* Tb5Tl3 (space group I4/mcm, #140): r2SCAN partial DOS of Tb 5d states at EF per eV and Tb atom 0.56, partial DOS of Tl 6s states at EF per eV and Tl atom 0.012, partial DOS of Tl 6p states at EF per eV and Tl atom 0.29
* Ca2SiF8 (space group C2/m): HSE06 calculated direct band gap 9.57 eV, calculated Eg^SOC 9.57 eV
* Cs2NaIrH6 (space group P-3m1, #164): r2SCAN mean atomic volume 19.5 Å^3/atom
* ZnFeGe2O6 (space group C2/c, #15): HSE06 calculated direct band gap 1.42 eV
* AgCd2AlS4 (space group I-42m, #121): r2SCAN average Ag Bader charge 0.43 e, average Cd Bader charge 0.95 e, average Al Bader charge 2.35 e, average S Bader charge -1.17 e
* CaAu2Sn2 (space group P4/nmm, #129): r2SCAN Drude plasma frequency 5.29 eV, rms Fermi velocity ⟨v_F²⟩^(1/2) 8.61 ×10⁵ m/s, bulk resistivity × electron mean free path 15.7 ×10⁻¹⁶ Ω m², smallest principal plasma frequency 5.10 eV, max. plasma freq. 5.38 eV, ρ × λ (best axis) 14.8 ×10⁻¹⁶ Ω m²
* NpCl4 (space group C2/m, #12): HSE06 calculated direct band gap 2.85 eV
* K3La3USe8 (space group R-3m, #166): HSE06 calculated direct band gap 2.72 eV
* Pt3Si (space group P21/m): r2SCAN imaginary dielectric function ε2 (interband only) at 0.5 eV 64, imaginary dielectric function ε2 (interband only) at 0.75 eV 51, imaginary dielectric function ε2 (interband only) at 1 eV 35, imaginary dielectric function ε2 (interband only) at 1.25 eV 28, imaginary dielectric function ε2 (interband only) at 1.5 eV 26, imaginary dielectric function ε2 (interband only) at 2 eV 20
* CaY2F8 (space group C2/m, #12): r2SCAN formation energy -4.36 eV atom⁻¹
* K3CdF6 (space group P21/c, #14): r2SCAN partial DOS of Cd 4d states at EF per eV and Cd atom 1.76, partial DOS of F 2p states at EF per eV and F atom 1.27
* Ag4Al (space group I4/m): r2SCAN n(Ag 4d) per atom summed over filled states 9.8, EF-referenced center of mass of the occupied Ag 4d partial DOS -5.14 eV, n(Al 3p) per atom summed over filled states 2.7, EF-referenced center of mass of the occupied Al 3p partial DOS -3.42 eV
* LiCl·2H2O (space group P21/c, #14): r2SCAN+rVV10 mh at 9° to [001] 2.5 m_0, effective mass of holes in the b direction 14 m_0, hole effective mass at 9° from the a* axis 18 m_0
* FrNi(SeO4)2 (space group P-1, #2): r2SCAN+U mean atomic volume 16.4 Å^3/atom
* ScAu2Si (space group Cmcm, #63): r2SCAN EFG Vzz (Sc) 0.72 ×10²¹ V/m², η of the EFG at Sc 0.61, magnitude of CQ(Sc) 3.83 MHz, highest pure quadrupole resonance frequency of scandium 0.789 MHz, EFG Vzz (Si) 2.22 ×10²¹ V/m², η of the EFG at Si 0.82
* SrCa3Pt2 (space group Pmc21, #26): r2SCAN elastic stiffness C11 61.3 GPa, elastic stiffness C12 42.0 GPa, elastic stiffness C13 36.7 GPa, elastic stiffness C22 74.6 GPa, elastic stiffness C23 32.3 GPa, elastic stiffness C33 69.3 GPa
* K4AuOCl (space group Cmcm, #63): r2SCAN+rVV10 EFG Vzz (O) 1.49 ×10²¹ V/m², η of the EFG at O 0.09, magnitude of CQ(O) 0.921 MHz, highest pure quadrupole resonance frequency of oxygen 0.276 MHz, EFG Vzz (Cl) -0.86 ×10²¹ V/m², η of the EFG at Cl 0.26
* MgCr2Ge4O12 (space group C2): r2SCAN+U magnetization M 0.32 μ_B/atom
* KCdIn6 (space group P4/mmm, #123): r2SCAN unscreened Drude plasma frequency ħω_p 4.03 eV, lowest of the three principal unscreened plasma energies 2.47 eV, lowest plasmon frequency 10.29 eV, localised surface plasmon Q factor (−ε1/ε2) for 633 nm light 0.40, solar absorptance αs (opaque) 30 %, luminous transmittance T_lum for a 10 nm thin film 23 %
* Mg2Ag3Ga (space group Cmmm, #65): r2SCAN Drude plasma frequency 7.01 eV, rms Fermi velocity ⟨v_F²⟩^(1/2) 12.1 ×10⁵ m/s, bulk resistivity × electron mean free path 12.6 ×10⁻¹⁶ Ω m², smallest principal plasma frequency 6.25 eV, max. plasma freq. 7.55 eV, ρ × λ (best axis) 11.1 ×10⁻¹⁶ Ω m²
* EuAg4In8 (space group I4/mmm, #139): r2SCAN Ag–In nearest-neighbor distance 2.93 Å, Eu–In nearest-neighbor distance 3.47 Å
* Cu6OF11 (space group P1): HSE06 calculated electronic band gap 1.88 eV
* Na3GeS3 (space group P21/c): r2SCAN energy above hull (E_hull) 0.0 meV/atom, cohesive energy 3.39 eV atom⁻¹, D_calc 2.50 g/cc
* Cs2SnICl3 (space group I4mm, #107): r2SCAN+rVV10 electron effective mass for density of states calculations 0.84 m_0, Nc at 300 K 1.9e+19 cm⁻³, energy difference between the first and second conduction bands 0.00 eV, valence-band hole effective mass 0.24 m_0, hole DOS mass mdh 0.81 m_0, effective density of states at the valence band edge at 300 K 1.8e+19 cm⁻³